r2SCAN run on Ba4Au3Ga (Pmm2) finished: resistivity times mean free path along worst axis = 85.6 ×10⁻¹⁶ Ω m²
r2SCAN run on Y3Co2In3 (C2/m) finished: resistivity times mean free path along worst axis = 57.2 ×10⁻¹⁶ Ω m²
r2SCAN+rVV10 run on BaTa3Se6 (P6_3/mcm) finished: resistivity times mean free path along worst axis = 104 ×10⁻¹⁶ Ω m²
r2SCAN run on Ag5In2O6 (P-31m) finished: resistivity times mean free path along worst axis = 32.5 ×10⁻¹⁶ Ω m²
r2SCAN run on Y3NiRh2 (P4/mmm) finished: resistivity times mean free path along worst axis = 16.0 ×10⁻¹⁶ Ω m²
r2SCAN run on Pt2NbGe (Pmma) finished: resistivity times mean free path along worst axis = 18.3 ×10⁻¹⁶ Ω m²
r2SCAN run on SrTiIr (P4/nmm) finished: resistivity times mean free path along worst axis = 56.2 ×10⁻¹⁶ Ω m²
r2SCAN run on LaNiZnN (P4/nmm) finished: resistivity times mean free path along worst axis = 59.4 ×10⁻¹⁶ Ω m²